Computed values

[revPBE] Hf2Sn2S3TeSe4 in Pm, monoclinic (remark: doubtful: it includes the strain energy of another functional's geometry): E_mix (ref. Hf2Sn2S3Se5 and Hf2Sn2S3Te5, both Pm) = -7.410 meV atom⁻¹